DFT results

Ni(CH2CHCH2)(CH2CHCH) on the (111) surface of nickel by rev-vdW-DF2 -> net Bader charge on the adsorbate -0.39 e, work function change on adsorption (one adsorbate per 0.85 nm²) -1.18 eV, highest harmonic wavenumber of the adsorbate 3114 cm-1
RuAl (Pm-3m), (2 -1 1) surface, unreconstructed, vicinal to Al-ended (100), third lowest-energy edge termination in PBEsol at midway chemical potentials, whose least coordinated atom is Ru with 8 neighbours, with 1 fewer Al atom per period than the crystal and its terraces would have by LDA on rescaled PBEsol geometries (remark: not checked against measurements) -> surface energy (chemical potentials midway between the pure elements' limits) 2.98 J/m2
layered hexagonal (held flat) AlN with Sc on 50% of the cation sites, with the dopants confined to every second basal plane, stress-free, Al24Sc24N48 cell by HSE06 on r²SCAN+rVV10 geometries (remark: this method missed its lab check) -> theoretical band gap (counting any defect levels) 2.97 eV
amorphous Ga2O3, Ga atom (bonded to 5 O at 1.85 to 2.03 Å), defect-free, quenched sample 3 by LAK on r²SCAN geometries (remark: such values missed their lab check; a learned potential made the glass) -> quadrupole coupling C_Q of ⁷¹Ga -19.9 MHz
clean In0.25Ga0.75N(10-10), reaction NH3(g) → NH2* + H* (dissociative adsorption; NH2 goes to the Ga atom and H to the N atom) at two bonded surface atoms (bare Ga and bare N), 1.39 nm² cell by RPBE//r²SCAN+rVV10 (remark: not checked against measurements; one random arrangement of the alloy) -> adsorption energy before reaction (negative if bound) -1.00 eV, reaction energy (from the separated reactants to the product) -1.43 eV
one Rh adatom on Rh(111) with substitutional Ti at x = 0.25 in the first atomic layer by RPBE (remark: not checked against measurements; the added element's arrangement is assumed) -> hopping diffusion barrier in the easiest direction 0.490 eV
single Pd adatom on suspended graphene containing a divacancy with its 4 edge atoms alternately replaced by N and O by HSE06+rVV10 on r²SCAN+rVV10 geometries (remark: the same calculation in r2SCAN+rVV10 missed its lab check; may not be converged) -> energy relative to the free atom (at the transition state for passing through) -1.17 eV, energy relative to an adatom on the pristine sheet (at the transition state for passing through) 0.02 eV
Si-N bond scission by aqueous HF in Si(NH2)2F-NHSiH3 (a model cluster for Si3N4), 2 further explicit waters, etchant at 1 mol/L, an alternative to the lowest path found, associative path by PBE0-D3(BJ)/SMD//B3LYP-D4 (remark: this method missed its lab check; the vibrations don't confirm a saddle; ωB97M-V's Si-N barriers are far below those from measured etch rates) -> Gibbs energy barrier at 25 °C (largest rise from the reactants or any minimum reached first) 49.5 kJ/mol
w-Al0.83Sc0.17N:Y with Y at 12.5% of cation sites, stress-free, one quasi-random Al34Sc8Y6N48 cell by DFT (r2SCAN) (remark: not checked against measurements) -> lattice constant a 3.282 Å, lattice constant c 5.060 Å
wurtzite ZnO, oxygen–zinc divacancy, charge +2, spin 1, about Cs symmetry, nucleus: Zn with 4 O at 1.94 to 2.01 Å, 2.01 Å from the atom with the most spin, mean of 2 alike, the lower in isotropic coupling's size of 2 such by PBEsol on HSE06 geometries -> quadrupole coupling eQVzz/h of ⁶⁷Zn 11.1 MHz, net spin on the atom (in its Voronoi cell) 0.018 electrons
regular Al-O bond near the interface of Al2O3 on Al0.25Ga0.75N(0001), 1.6 Å into the amorphous Al2O3 from interface 1, the Ga face, (0001), of Al0.25Ga0.75N against Al2O3, total charge 0, reaction: among the atoms of Al-O + H2O, a step that breaks Ga-O, O-Al, O-Al, Al-O and O-H and forms Ga-O, Al-O, O-H, O-Al, Al-O, Al-O and Al-O by RPBE (remark: one path at one site in one model; a more direct path may be much lower; more than one step, with one saddle converged; not checked against measurements) -> forward barrier 0.67 eV, reverse barrier 1.35 eV
hexagonal LuAuSi (P-6m2), r2SCAN structure by DFT (r2SCAN) -> mean Fermi velocity 6.27 ×10⁵ m/s